Calculated properties

Ca3OSi in Imma, under uniaxial strain of +1% in the [100] direction
functional: MACE-MPA-0+D3(BJ) (machine-learned potential)
energy relative to the unstrained cell: 0.715 meV/atom
uniaxial stress, positive in tension: 1.091 GPa